First-principles data

- TiPt₄Au₄ [Cm]: r2SCAN+SOC (remark: doubtful: it includes the strain energy of another functional's geometry) enthalpy of mixing ΔH_mix from the I4/mmm end members TiPt₈ and TiAu₈ -17.78 meV atom⁻¹
- A15 V3Ir [Pm-3n], Ru substituting for Ir, 1 in 8: DFT-r2SCAN lattice parameter a 4.754 Å, mean dopant-site bond length (CN = 12) 2.652 Å, change in average atomic volume -0.123 %